Computed values

Task: estimate the rev-vdW-DF2 result for Ta(CH3)Cl2 adsorbed on Si-terminated TaSi2(10-12) (remark: the surface itself rearranges).
Answer: shortest bond from adsorbate Ta to surface Si 2.59 Å, shortest bond from adsorbate Ta to surface Ta 2.94 Å, shortest bond from adsorbate C to surface Ta 2.56 Å, shortest bond from adsorbate H to surface Ta 2.23 Å, shortest bond from adsorbate Cl to surface Ta 2.57 Å and Ta-C bond length within the adsorbate 2.24 Å